Ba<sub>5</sub>Te<sub>3</sub>SSe in #8, sheared by +1.8% between the [001] and [010] axes by r2SCAN -> frequency of the lowest Γ-point optical mode (negative values denote imaginary frequencies) 45.64 cm⁻¹
Zr-Pd compound Zr<sub>8</sub>Pd in #139 by optB88-vdW -> average DOS within approximately ±0.2 eV of the Fermi level 1.389 states/eV per atom
Ag-Au-Cu-Sn compound Ag<sub>3</sub>AuCu<sub>2</sub>Sn<sub>2</sub> in #38 by LDA -> cell volume per atom 16 Å³/atom
MgBa<sub>2</sub>Te<sub>2</sub>Cl<sub>2</sub> in #139 by r2SCAN (remark: without LO-TO splitting) -> highest Γ-point phonon frequency 233 cm⁻¹
La-Ni-Cu-Ga compound LaNiCuGa in #160 by PBEsol -> average DOS within approximately ±0.2 eV of the Fermi level 0.695 states/eV per atom, Fermi velocity averaged over the Fermi surface 4.026 10⁵ m/s, isotropic shear modulus μ (Hill approximation) 33.91 GPa, aggregate Young's modulus Y (VRH) 90.18 GPa, elastic tensor component C<sub>11</sub> 162.8 GPa, elastic tensor component C<sub>12</sub> 71.17 GPa
Al<sub>5</sub>In<sub>2</sub>N<sub>4</sub>As<sub>3</sub> in #160 by HSE06 -> formation energy -0.6 eV per atom
CaCl2 in P-3m1 by rev-vdW-DF2 -> frequency of the lowest Γ-point optical mode (negative values denote imaginary frequencies) 162.5 cm⁻¹, orientation-averaged phonon thermal conductivity at 300 K 4.633 W/mK, in-plane (⊥ c) lattice thermal conductivity at 300 K 6.440 W/mK, mean κ<sub>lat</sub> of the monoisotopic crystal at T = 300 K 4.705 W/mK [experiment: CaCl2 (Pnnm): thermal conductivity = 0.04 W/(cm K)]
MgCd3STe3 in Pm by r2SCAN -> calculated direct band gap 0.943 eV
HgSb<sub>2</sub>Se<sub>2</sub>Cl<sub>2</sub> in #12 by PBEsol+D3 -> average electron effective mass 0.19 m₀
Ta-Mn-Fe-Sn compound TaMnFeSn in #216 by PET-OMat-S (machine-learned potential) -> polycrystalline P-wave velocity 5.597 km s⁻¹, polycrystalline shear wave velocity 3.117 km s⁻¹, Debye temperature derived from elastic moduli 424.3 K
Sr-Pd-Pt compound Sr<sub>2</sub>PdPt in #160, in the Sr<sub>2</sub>PdCu lattice by vdW-DF-cx -> calculated band-gap energy 0.0 eV
Nb<sub>2</sub>ZnCl<sub>6</sub> (niobium zinc chloride) in #12, in the Nb<sub>2</sub>CdCl<sub>6</sub> lattice by HSE06+D3(BJ) -> average DOS within approximately ±0.2 eV of the Fermi level 0.227 states/eV per atom